Calculated properties

compound & case & method & remark & result \\
\hline
a-InGaZnO (In:Ga:Zn = 5:1:6) & Ga atom (bonded to 4 O; 3.67 Å from the defect) at an O vacancy (charge 0; the missing O was bonded to 2 In and 2 Zn; nearest metals In at 1.6 Å, Zn at 1.8 Å, Zn at 2.1 Å, In at 2.3 Å and Ga at 3.7 Å) & HSE06 on r²SCAN geometries & such values missed their lab check; a learned potential made the glass & ⁷¹Ga NMR quadrupolar coupling parameter C_Q 33.3 MHz \\
amorphous InGaZnO4 of low density (5.24 g/cm³) & Ga atom (bonded to 4 O; 3.38 Å from the defect) at an O vacancy holding two H (charge 0; as two H on metals; the missing O was bonded to 2 In and 2 Zn; nearest metals Zn at 2.1 Å, In at 2.2 Å, Zn at 2.6 Å, In at 3.2 Å and Ga at 3.4 Å) & LAK on r²SCAN geometries & such values missed their lab check; a learned potential made the glass; includes a lasting rearrangement of the glass & ⁷¹Ga NMR quadrupolar coupling parameter C_Q 15.5 MHz \\
a-InGaZnO (In:Ga:Zn = 3:1:2) & Ga atom (bonded to 5 O; 2.98 Å from the defect) at interstitial H (charge -1; as a hydroxyl; nearest metals Zn at 2.2 Å, In at 2.4 Å, In at 2.6 Å, In at 2.7 Å and Ga at 3.0 Å) & r²SCAN & such values missed their lab check; a learned potential made the glass; metals trap two of the electrons, and in HSE06 such forms are almost never as stable as charge +1 & ⁷¹Ga NMR quadrupolar coupling parameter C_Q -21.8 MHz; η$_Q$ 0.39 \\
a-InGaZnO (In:Ga:Zn = 1:3:2) & Ga atom (bonded to 4 O; 3.01 Å from the defect) at an O vacancy holding one H (charge +1; as H on metal; the missing O was bonded to 2 In and 1 Ga; nearest metals Ga at 1.8 Å, In at 2.1 Å, In at 2.2 Å, Ga at 3.1 Å and Ga at 3.2 Å) & r²SCAN & such values missed their lab check; a learned potential made the glass; the sign means little, as η is near 1 & ⁷¹Ga NMR quadrupolar coupling parameter C_Q 20.4 MHz; η$_Q$ 0.96 \\